Simulation summary

MgZn₂O₃ in #36, +0.8% strain applied along the [010] axis / PBE / length of lattice vector a: 3.287 Å / length of lattice vector b: 17.18 Å / unit-cell edge length c: 5.252 Å / crystallographic density Dx: 4.549 g/cm³ / average distance from each atom to its closest neighbor: 1.995 Å / minimum first-shell distance around Mg: 1.987 Å
MgCdS₂ in #156, at a pressure of 8 GPa / LDA / length of lattice vector a: 3.901 Å / unit-cell edge length c: 6.275 Å / crystallographic density Dx: 4.033 g/cm³ / average distance from each atom to its closest neighbor: 2.360 Å / minimum first-shell distance around Cd: 2.411 Å / maximum first-shell Cd–neighbour separation r_max: 2.419 Å
V₆Cu₂CO in #123, (001) biaxial strain, ε = +1.5% / PBE / length of lattice vector a: 3.984 Å / unit-cell edge length c: 7.746 Å / crystallographic density Dx: 6.222 g/cm³ / average distance from each atom to its closest neighbor: 2.126 Å / minimum first-shell distance around O: 1.934 Å / maximum first-shell O–neighbour separation r_max: 1.992 Å
cesium sodium yttrium chloride (Cs₂NaYCl₆) in #123, at a pressure of 8 GPa / r2SCAN / length of lattice vector a: 7.061 Å / unit-cell edge length c: 5.074 Å / crystallographic density Dx: 3.875 g/cm³ / average distance from each atom to its closest neighbor: 2.709 Å / average Y-site bond length (6 nearest neighbors): 2.515 Å